Calculated properties

Ni₄Cu₂Ag₂In₃Sn (space group No. 44) / SG4 (remark: doubtful: it includes the strain energy of another functional's geometry) / enthalpy of mixing ΔH_mix from the Amm2 end members Ni₂CuAgIn₂ and Ni₂CuAgSn₂ -11.80 meV/atom